Computed values

TlCuSbTe3 [P21/m]
functional: r²SCAN+rVV10
density of states at the Fermi level with spin-orbit coupling: 0.38 per eV per atom